First-principles data

| Compound | Case | Functional | Remark | Result |
|---|---|---|---|---|
| amorphous Ga-Zn oxide (Ga:Zn = 2:1) | Ga atom (with a share of the trapped electrons; neighbours O at 1.86, 1.88 and 2.03 Å; nearest metal Ga at 2.55 Å; 1.73 Å from the defect) at an O vacancy holding one H (charge -1; as H on metal; the missing O was bonded to 3 Ga; nearest metals Ga at 1.6 Å, Ga at 1.7 Å, Ga at 2.2 Å, Zn at 3.3 Å and Ga at 3.5 Å) | r2SCAN ΔSCF | not checked against measurements; a learned potential made the glass; metals trap two of the electrons; without the cell's charged background, about 0.2 eV higher per unit of positive charge | core-electron binding energy shift ΔCEBE of Ga 2p from the Ga mean in the defect-free film -0.44 eV |
| a-GaZnO (Ga:Zn = 1:2) | Ga atom (with a share of the trapped electrons; neighbours O at 1.90, 1.93, 2.16 and 2.19 Å; nearest metal Zn at 2.78 Å; 1.78 Å from the defect) at an O vacancy with one H 2.4 Å away (charge -1; as H on metal; the missing O was bonded to 1 Ga and 3 Zn; the metals nearest to the vacant site are Zn at 1.6 Å, Ga at 1.8 Å, Zn at 2.0 Å, Zn at 2.5 Å and Zn at 3.5 Å) | LAK ΔSCF on r2SCAN geometries | not checked against measurements; a learned potential made the glass; metals trap two of the electrons, and in HSE06 such forms are almost never as stable as charge +1; without the cell's charged background, about 0.2 eV higher per unit of positive charge | core-electron binding energy shift ΔCEBE of Ga 2p from the Ga mean in the defect-free film -0.18 eV |
| a-InGaO (In:Ga = 1:5) | Ga atom (neighbours O at 1.94, 1.94, 1.97, 2.00 and 2.26 Å; H at 1.65 Å; nearest metal Ga at 2.89 Å; 1.65 Å from the defect) at interstitial H (charge -1; as H on metal; nearest metals Ga at 1.6 Å, Ga at 1.7 Å, Ga at 2.7 Å, Ga at 3.1 Å and Ga at 3.1 Å) | r2SCAN ΔSCF | not checked against measurements; a learned potential made the glass; usually not the lowest form at this charge; without the cell's charged background, about 0.2 eV higher per unit of positive charge | core-electron binding energy shift ΔCEBE of Ga 2p from the Ga mean in the defect-free film -0.41 eV |
| amorphous Ga-Zn oxide (Ga:Zn = 5:1) | Ga atom (with a share of the trapped electrons; neighbours O at 1.89, 1.93 and 2.00 Å; nearest metal Zn at 2.45 Å; 3.59 Å from the defect) at interstitial H (charge -1; as a hydroxyl; nearest metals Ga at 2.3 Å, Ga at 2.6 Å, Ga at 2.7 Å, Zn at 3.0 Å and Ga at 3.2 Å) | LAK ΔSCF on r2SCAN geometries | not checked against measurements; a learned potential made the glass; metals trap two of the electrons; includes a lasting rearrangement of the glass; without the cell's charged background, about 0.2 eV higher per unit of positive charge | core-electron binding energy shift ΔCEBE of Ga 2p from the Ga mean in the defect-free film -0.29 eV |
| amorphous InGaZnO_x (In/Ga/Zn molar ratio 2/3/1) | Ga atom (neighbours O at 1.80, 1.87, 1.87 and 1.88 Å; nearest metal Ga at 3.15 Å; 2.41 Å from the defect) at interstitial H (charge +1; as a hydroxyl; nearest metals Zn at 2.3 Å, Zn at 2.4 Å, Ga at 2.4 Å, Ga at 2.5 Å and In at 3.0 Å) | LAK ΔSCF on r2SCAN geometries | not checked against measurements; a learned potential made the glass; without the cell's charged background, about 0.2 eV higher per unit of positive charge | core-electron binding energy shift ΔCEBE of Ga 2p from the Ga mean in the defect-free film 0.41 eV |
| Al$_{2}$O$_{3}$-covered GaN(0001) | Ga atom (bonded to 1 O at 1.93 Å and 3 N at 1.93 to 1.95 Å; bonded to the added O; 1.6 Å into the GaN from the interface at the N face (000-1) of GaN) at an N dangling bond (backed by three Ga) with O in place of the N (charge 0; 1.2 Å into the GaN from the interface at the N face (000-1) of GaN) in a stack | PBEsol ΔSCF on HSE06 geometries | atoms' shifts narrowly missed their lab check; one small model of the interface; the glass has partly ordered | Ga 2p core-level shift relative to the mean binding energy inside defect-free GaN 0.42 eV; Ga 2p core-level shift in the initial-state approximation, relative to the average for atoms inside the GaN in the absence of the defect 0.22 eV; screening contribution to the Ga 2p core-level shift, referenced to the average inside the GaN without the defect 0.20 eV |
| amorphous In-Ga oxide (In:Ga = 2:1) | Ga atom (neighbours O at 1.90, 1.91, 1.97 and 2.02 Å; H at 1.72 Å; nearest metal Ga at 3.11 Å; 1.72 Å from the defect) at an O vacancy with one H 4.4 Å away (charge +1; as H on metal; the missing O was bonded to 1 In and 2 Ga; the metals nearest to the vacant site are Ga at 2.1 Å, Ga at 2.5 Å, In at 2.7 Å, In at 3.1 Å and Ga at 3.2 Å) | r2SCAN ΔSCF | not checked against measurements; a learned potential made the glass; without the cell's charged background, about 0.2 eV higher per unit of positive charge | core-electron binding energy shift ΔCEBE of Ga 2p from the Ga mean in the defect-free film 0.01 eV |
| Ga$_{2}$O$_{3}$ (amorphous) | Ga atom (neighbours O at 1.90, 1.93 and 1.99 Å; H at 1.51 Å; nearest metal Ga at 2.94 Å; 1.51 Å from the defect) at an O vacancy holding one H (charge +1; as H on metal; the missing O was bonded to 3 Ga; nearest metals Ga at 1.6 Å, Ga at 2.8 Å, Ga at 3.0 Å, Ga at 3.1 Å and Ga at 3.3 Å) | r2SCAN ΔSCF | not checked against measurements; a learned potential made the glass; without the cell's charged background, about 0.2 eV higher per unit of positive charge | core-electron binding energy shift ΔCEBE of Ga 2p from the Ga mean in the defect-free film 0.38 eV |
| SiO$_{2}$/GaN (polar faces) | Ga atom (bonded to 2 N at 1.87 to 1.91 Å, 1 O at 1.93 Å and 1 F at 2.08 Å; bonded to the added F; 0.7 Å into the GaN from the interface at the Ga face (0001) of GaN) at an N vacancy with added F (charge +2; 1.4 Å into the GaN from the interface at the Ga face (0001) of GaN) in a stack | PBEsol ΔSCF on HSE06 geometries | atoms' shifts narrowly missed their lab check; one small model of the interface; a final state kept from drawing electrons into an empty level | change in the same atom's Ga 2p binding energy on introducing the defect 1.43 eV; contribution of initial-state effects to the gallium 2p XPS shift compared with the same atom without the defect 1.34 eV; final-state component of the Ga 2p CLS vs. the same atom in the defect-free cell 0.09 eV |
| m-ZrO$_{2}$ | pair made of substitutional C on the O site and substitutional Ga on the Zr site (CO–GaZr), charge -3, on the O site with 4 Zr at 2.15 to 2.27 Å, atom: Ga with 3 O at 1.90 to 2.06 Å and 1 C at 1.95 Å, part of the defect | PBEsol ΔSCF on r2SCAN geometries | such values missed their lab check, which had only other elements | Ga 2p XPS chemical shift vs. Ga on the Zr site (q = -1) -1.01 eV |
| a-SiO$_{2}$ on a-InGaZnO$_{4}$ | Ga atom (bonded to 4 O at 1.81 to 1.89 Å; 1.8 Å from the defect's centre; 4.4 Å into the amorphous InGaZnO4 from the interface) at a Ga vacancy with added 3 H (charge 0; 3.0 Å into the amorphous InGaZnO4 from the interface) in a stack | HSE06 ΔSCF | atoms' shifts narrowly missed their lab check; one small model of the interface; includes a wider rearrangement of the stack; an unsure alignment; atoms move off their sites | change in the same atom's Ga 2p binding energy on introducing the defect 0.39 eV |
| amorphous InGaZnO_x (In/Ga/Zn molar ratio 3/2/1) | Ga atom (with a share of the trapped electrons; neighbours O at 1.88, 1.89 and 1.98 Å; nearest metal Ga at 2.60 Å; 1.68 Å from the defect) at an O vacancy (charge 0; the missing O was bonded to 1 In and 2 Ga; nearest metals Ga at 1.5 Å, Ga at 1.7 Å, In at 2.7 Å, Ga at 3.3 Å and Zn at 3.6 Å) | r2SCAN ΔSCF | not checked against measurements; a learned potential made the glass | core-electron binding energy shift ΔCEBE of Ga 2p from the Ga mean in the defect-free film -0.38 eV |